Simulation summary

compound	system	method	remark	segregation energy at the most stable site, relative to a substitutional site in bulk Cu (negative = favorable segregation) [eV]
Cl at the coincidence interface of Cu(111) with Ru(0001)	one solute atom per 0.72 nm², matched at 13:12 surface cells, rotated by 16.1°, Ru strained by -2.7% and -2.7%	r2SCAN	not checked against measurements; an idealized interface, with no sites tried inside the Ru	-0.47